Calculated properties

the gas-phase dissociation SiCpF2 → SiCpF + F; ωB97M-V//ωB97X-D3(BJ) (remark: not checked against measurements); BDE at 0 K 4.13 eV